{"compound": "reaction 2 Ru(Me-amd)2(CO)2(g) + 3/2 Si2H6(g) → Ru2Si3(s) + 4 CH3NCCH2(g) + 4 HCN(g) + 4 CO(g) + 21/2 H2(g)", "system": "Me-amd: N,N'-dimethylacetamidinate", "method": "ωB97M-V with measured sublimation enthalpies and rev-vdW-DF2's formation energy of the solid", "remark": "this method missed its lab check", "Δ_rH(298 K) [eV]": 9.89}
{"compound": "monoclinic HfO2(001) hydroxylated with 7.6 bridging OH/nm²", "system": "one impact of a neutral 25 eV Ar atom, incident along the normal, aimed at a point 0.1 Å from the highest Hf atom, on a line that passes 1.83 Å from O at the top and 1.78 Å from O 0.3 Å below the top, slab at 0 K", "method": "r2SCAN molecular dynamics", "remark": "one trajectory, not a mean", "kinetic energy of all atoms neither sputtered nor reflected at the end of the run (137 fs) [eV]": 4.70, "ΔE_pot(t_end = 137 fs) [eV]": 8.20, "energy extracted by the damping forces emulating the rest of the solid over the whole 137 fs run [eV]": 0.20}